Calculated properties

1. YRhBC [P4/nmm]: DFT (r2SCAN) DOS near EF (about ±0.4 eV) 0.422 states/eV per atom
2. Hf4Zr2GaBi2 [Amm2]: DFT (PBEsol) DOS near EF (about ±0.4 eV) 0.419 states/eV per atom, G_Hill 56.75 GPa, E_Hill 146.5 GPa, ΔH_mix relative to Hf6GaBi2 (P-62m) and Zr6GaBi2 (P-62m) -28.04 meV per atom, VRH Poisson's ratio 0.290, longitudinal wave velocity of the polycrystalline aggregate 4.033 km/s
3. Ca2Au3Sn2 [C2/m], neutral missing Sn atom (v(Sn)) (11-fold site), 42-atom cell: hybrid DFT (HSE06) DOS near EF (about ±0.4 eV) 0.298 states/eV per atom
4. LaMgPd2Hg [F222]: AM05 DOS near EF (about ±0.4 eV) 0.538 states/eV per atom
5. Mg14AlSn [Amm2], neutral Al antisite on the Mg site (Al(Mg)) (site 2 of 7), 32-atom cell: DFT (PBEsol) (remark: doubtful) DOS near EF (about ±0.4 eV) 0.406 states/eV per atom
6. Nb3WPt2Al6 [R3m]: vdW-DF3-opt2 DOS near EF (about ±0.4 eV) 0.409 states/eV per atom, ΔH_mix relative to W2PtAl3 (R-3m) and Nb2PtAl3 (R-3m) -17.08 meV per atom
7. Ti2PdZn [I4/mmm]: DFT (r2SCAN) DOS near EF (about ±0.4 eV) 1.085 states/eV per atom
8. Sc2Pd2Ge [C2/c], Cu substituting for Pd, 1 in 12: r²SCAN+SOC DOS near EF (about ±0.4 eV) 0.497 states/eV per atom
9. TiMoAlC [P63mc]: LAK DOS near EF (about ±0.4 eV) 0.406 states/eV per atom
10. SrAg2GaSn [I4mm]: r²SCAN+rVV10 DOS near EF (about ±0.4 eV) 0.409 states/eV per atom
11. TaNbW6S12Se4 [Imm2]: GFN1-xTB (tight binding) DOS near EF (about ±0.4 eV) 0.342 states/eV per atom
12. PtSnTa2Se8 [P3m1], neutral missing Ta atom (v(Ta)) (site 2 of 2), 36-atom cell: DFT (r2SCAN) DOS near EF (about ±0.4 eV) 0.314 states/eV per atom
13. C54 TiSi2 [Fddd]: LDA (VWN) DOS near EF (about ±0.4 eV) 0.369 states/eV per atom
14. CrWN2 [Cm]: SOGGA DOS near EF (about ±0.4 eV) 0.456 states/eV per atom, highest spin magnetic moment among all atomic sites 2.256 μB
15. Pd5Ag2Bi [C2/m], neutral Ag-on-Pd antisite (next to 4 Ag, 2 Bi and 6 Pd), 32-atom cell: HISS DOS near EF (about ±0.4 eV) 0.279 states/eV per atom
16. Re4Al11 [P-1]: DFT (r2SCAN) DOS near EF (about ±0.4 eV) 0.204 states/eV per atom
17. D0c Pt3Al, Ni incorporated on the Al sublattice (Ni(Al)), 12.5% Ni: HISS DOS near EF (about ±0.4 eV) 0.536 states/eV per atom
18. MgMo2Si2 [P4/mbm], Ta incorporated on the Mo sublattice (Ta(Mo)), 1 in 12: DFT-LDA DOS near EF (about ±0.4 eV) 0.262 states/eV per atom
19. Nb3Si2 [P4/mbm]: MS-B86bl DOS near EF (about ±0.4 eV) 0.562 states/eV per atom
20. Hf3TiN4 [P4/mmm], C incorporated on the N sublattice (C(N)) (next to 2 Hf and 4 Ti), 1 in 16: hybrid DFT (HSE06) DOS near EF (about ±0.4 eV) 0.275 states/eV per atom
21. Ti5GeSb2 [C2/c], In substituting for Ge, 1 in 4: hybrid DFT (HSE06) DOS near EF (about ±0.4 eV) 0.562 states/eV per atom
22. SrRhGe3 [I4mm]: DFT (r2SCAN) DOS near EF (about ±0.4 eV) 0.367 states/eV per atom
23. Ni4Cu4Zn [I4/mmm], Pd incorporated on the Cu sublattice (Pd(Cu)), 1 in 12: hybrid DFT (HSE06) DOS near EF (about ±0.4 eV) 0.541 states/eV per atom
24. TiTaMo2 [P4mm]: DFT (r2SCAN) DOS near EF (about ±0.4 eV) 0.973 states/eV per atom
25. Ta3Cu2 [I4/mmm], W incorporated on the Ta sublattice (W(Ta)) (14-fold site), 16.7% W: DFT (r2SCAN) DOS near EF (about ±0.4 eV) 0.489 states/eV per atom
26. ZrV4Mo [F-43m]: DFT (r2SCAN) DOS near EF (about ±0.4 eV) 1.280 states/eV per atom
27. WRh3 [P63/mmc], Cd incorporated on the Rh sublattice (Cd(Rh)), 1 in 18: r²SCAN+rVV10 DOS near EF (about ±0.4 eV) 0.660 states/eV per atom
28. HfTi2AlN [Cmcm], neutral B in an interstitial position (B(i)), 30-atom cell: DFT (PBEsol) DOS near EF (about ±0.4 eV) 0.544 states/eV per atom
29. Pd5CuSn2 [Pbam], neutral missing Pd atom (v(Pd)) (site 1 of 3), 32-atom cell: r²SCAN+D3(BJ)-ATM DOS near EF (about ±0.4 eV) 0.356 states/eV per atom
30. Hf3WO8 [P2]: DFT-LDA DOS near EF (about ±0.4 eV) 0.514 states/eV per atom
31. B1 CdO: BLYP DOS near EF (about ±0.4 eV) 0.276 states/eV per atom
32. Mg2ScAu4Al [R-3m], neutral Sc-on-Mg antisite, 32-atom cell: r²SCAN+SOC DOS near EF (about ±0.4 eV) 0.348 states/eV per atom